Simulation summary

[PBEsol on HSE06 geometries] α-aluminum oxide (R-3c, No. 167), C–H defect pair (C(Al)–H(i)), charge +1, spin 1/2, about C1 symmetry (remark: this charge is never the stable one): integrated spin density summed over all Al sites = 0.06 electrons, integrated spin density summed over all C sites = 0.62 electrons, integrated spin density summed over all H sites = 0.01 electrons, integrated spin density summed over all O sites = 0.31 electrons
[PBEsol on HSE06 geometries] wurtzite AlN (P63mc), interstitial O, charge -1, spin 1/2, about Cs symmetry (remark: this charge is never the stable one): integrated spin density summed over all Al sites = 0.06 electrons, integrated spin density summed over all N sites = 0.70 electrons, integrated spin density summed over all O sites = 0.24 electrons